Si: the Si(001) surface with 1 Br, 1 P and 1 Si added, structure ff70c0 was studied in PBEsol, where its energy difference ΔE with respect to the starting configuration equals -0.26 eV.